Simulation summary

defect-pyrochlore polymorph of CaSnO3, stress-free, space group Fd-3m by r²SCAN+rVV10 (remark: not checked against measurements; the defect-pyrochlore cell's phonons weren't tested) -> smallest lattice constant 10.365 Å, middle value of the three lattice constants 10.365 Å, maximum lattice parameter 10.365 Å, unit-cell volume per formula unit (V/Z) 69.61 Å3, maximum displacement d_max from ideal sites 0.27 Å